1. amorphous InGaZnO₄ with a low mass density of 5.24 g cm⁻³, Zn atom (bonded to 4 O; 2.97 Å from the defect) at interstitial H (charge -1; as a hydroxyl; nearest metals Zn at 2.5 Å, Ga at 2.5 Å, In at 2.6 Å, In at 2.7 Å and Zn at 3.0 Å): LAK on r2SCAN geometries (remark: such values missed their lab check; a learned potential made the glass; metals trap two of the electrons, and in HSE06 such forms are almost never as stable as charge +1; includes a lasting rearrangement of the glass) C_Q(⁶⁷Zn) 30.6 MHz